crystal	space group	method	remark	result
tetragonal CNi3Ta8	P422	r²SCAN	-	DOS within ~0.4 eV of E_F 0.718 states/eV per atom
monoclinic Ga2HfZn	C2/m	r²SCAN	-	DOS within ~0.4 eV of E_F 0.252 states/eV per atom
tetragonal CoLu3Ni2	P4/mmm	HSE	-	DOS within ~0.4 eV of E_F 0.413 states/eV per atom; electron spin polarization in an energy window around E_F 24.74 %; largest atomic spin magnetic moment 1.571 μB
orthorhombic HfRu2Sc	Immm	r2SCAN+rVV10	-	DOS within ~0.4 eV of E_F 0.495 states/eV per atom
Sc3Ni2Zn	P4/mmm	GGA-PBEsol	-	DOS within ~0.4 eV of E_F 0.721 states/eV per atom; highest Gamma-point phonon wavenumber of the calculated cell 266.7 cm^-1
tetragonal CoGe2LaMn	I-4m2	GGA-PBEsol	-	DOS within ~0.4 eV of E_F 0.877 states/eV per atom; electron spin polarization in an energy window around E_F -17.04 %; highest Gamma-point phonon wavenumber of the calculated cell 293.2 cm^-1; largest atomic spin magnetic moment 2.324 μB; LaMn2Ge2–LaCo2Ge2 mixing energy (I4/mmm endmembers as reference) 13.55 meV per atom
rhombohedral AgKN2S6	R3m	r²SCAN	-	DOS within ~0.4 eV of E_F 0.352 states/eV per atom; highest Gamma-point phonon wavenumber of the calculated cell 854.9 cm^-1
orthorhombic Ba2BiP3Zn4	C222	GGA-PBEsol	-	DOS within ~0.4 eV of E_F 0.318 states/eV per atom; highest Gamma-point phonon wavenumber of the calculated cell 272.4 cm^-1
Zr8FeNiCo2	P422	r2SCAN+rVV10	-	DOS within ~0.4 eV of E_F 1.054 states/eV per atom
orthorhombic CSi6Sn	Pmm2	r²SCAN	-	DOS within ~0.4 eV of E_F 0.097 states/eV per atom; highest Gamma-point phonon wavenumber of the calculated cell 647.9 cm^-1; SnSi3–CSi3 mixing energy (Pmmn endmembers as reference) 145.9 meV per atom
OsAlO4	P21/c	rev-vdW-DF2	-	DOS within ~0.4 eV of E_F 0.529 states/eV per atom; electron spin polarization in an energy window around E_F -17.45 %; largest atomic spin magnetic moment 0.460 μB
MnFePt4Ni4	P2/m	HSE	not the ground state	DOS within ~0.4 eV of E_F 0.424 states/eV per atom; electron spin polarization in an energy window around E_F -22.74 %; largest atomic spin magnetic moment 4.009 μB; FePt2Ni2–MnPt2Ni2 mixing energy (R-3m endmembers as reference) -9.916 meV per atom